Compound  System  Method  Remark  +2/+1 transition level above the VBM of bixbyite In2O3 [eV]  +2/0 transition level above the VBM of bixbyite In2O3 [eV]
V_O + 2H near the interface of a-Al2O3 on bixbyite In2O3(001)  d_int = 0.1 Å (in a-Al2O3, from interface #1)  HSE06  one site in one model; one charge is only metastable; the passivant doesn't stay bonded at the defect; its depth differs with its charge; this method missed its lab check  6.32  3.73